KRbSe5 (Cm, no. 8), H_i (q = 0) center, 28-atom cell, from the pure elements by SCAN (remark: doubtful: it includes the strain energy of another functional's geometry) → formation energy 0.67 eV
AlIn3As3Sb (Pm, no. 6), In_Sb (q = 0) center, 32-atom cell, from the pure elements by LDA (remark: doubtful: it includes the strain energy of another functional's geometry) → formation energy 1.41 eV
Al4CaSrO8 (Imm2, no. 44), Al_i (q = 0) center, 42-atom cell, from the pure elements by MS1 (remark: doubtful: it includes the strain energy of another functional's geometry) → formation energy 4.30 eV
TiMoSiC3 (P3m1), neutral C-on-Mo antisite (site 1 of 2), 48-atom cell, from the pure elements by r2SCAN-L (remark: doubtful: it includes the strain energy of another functional's geometry) → formation energy 1.23 eV
MgZn4S3Te2 (Cm), neutral Te vacancy (next to 1 Mg and 3 Zn), 30-atom cell, from the pure elements by r2SCAN → formation energy 2.88 eV
VAgK2Cl6 (P-3m1, no. 164), Vac_Cl (q = 0) center, 30-atom cell, from the pure elements by SevenNet-0 (machine-learned potential) → formation energy 1.70 eV
Pd2PtFe3 (Cmmm, no. 65), V_Pd (q = 0) center, 36-atom cell, from the pure elements by PBEsol → formation energy 2.30 eV
Hf3N (P6_322, no. 182), V_N (q = 0) center, 24-atom cell, Hf-rich by r2SCAN → formation energy 0.18 eV
V2O5 (Cc), neutral O vacancy (site 4 of 5), 28-atom cell, V-rich by HSE06 (remark: doubtful: it includes the strain energy of another functional's geometry) → formation energy -0.81 eV
Mg4Ag3Ge (R-3m), neutral Ge vacancy, 32-atom cell, from the pure elements by PBEsol → formation energy 0.64 eV
Al8N7P (Cm, no. 8), V_N (q = 0) center (site 6 of 7), 32-atom cell, from the pure elements by r2SCAN → formation energy 4.55 eV
Zn4Cu7Ni (P-1, no. 2), V_Cu (q = 0) center (next to 6 Cu and 6 Zn), 24-atom cell, from the pure elements by AM05 (remark: doubtful: it includes the strain energy of another functional's geometry) → formation energy 1.48 eV
Hg3As2Cl2 (P-1, no. 2), V_Cl (q = 0) center, 35-atom cell, from the pure elements by rVV10 → formation energy 2.45 eV
CuScSrSeTe2 (Cmcm, no. 63), Sc_Sr (q = 0) center, 36-atom cell, from the pure elements by r2SCAN (remark: doubtful: it includes the strain energy of another functional's geometry) → formation energy 2.17 eV
Mo3S3Br (R-3), neutral Mo vacancy, 28-atom cell, from the pure elements by HSE06 (remark: doubtful: it includes the strain energy of another functional's geometry) → formation energy 2.28 eV
CsRbAgSb (P21/m), neutral Ag vacancy, 32-atom cell, from the pure elements by MACE-MPA-0+D3(BJ) (machine-learned potential) → formation energy 0.81 eV
YNiZn11 (P-1), neutral Zn vacancy (next to 10 Zn), 26-atom cell, from the pure elements by PBEsol → formation energy 0.84 eV
LaAu3In4 (P4/mmm), neutral In vacancy, 32-atom cell, from the pure elements by PBEsol → formation energy 1.41 eV
double perovskite cesium sodium bismuth chloride, V_Cl (q = 0) center, 30-atom cell, from the pure elements by r2SCAN → formation energy 3.15 eV
PdHf2 (Fd-3m, no. 227), V_Hf (q = 0) center (6-fold site), 24-atom cell, Pd-rich by PBEsol → formation energy 1.74 eV
SnGeTe2 (Cm), neutral Te vacancy (site 6 of 8), 48-atom cell, from the pure elements by PBEsol → formation energy 2.13 eV
Li2RbCsSe2 (P4mm, no. 99), V_Se (q = 0) center (site 1 of 2), 48-atom cell, from the pure elements by r2SCAN+SOC (remark: doubtful: it includes the strain energy of another functional's geometry) → formation energy 4.98 eV
Al4In2N3P3 (P3m1, no. 156), V_N (q = 0) center (site 2 of 3), 48-atom cell, from the pure elements by r2SCAN+D3(BJ)-ATM → formation energy 2.67 eV
Ti3GeO8 (P2, no. 3), V_O (q = 0) center (site 2 of 4), 24-atom cell, from the pure elements by PBEsol → formation energy 4.85 eV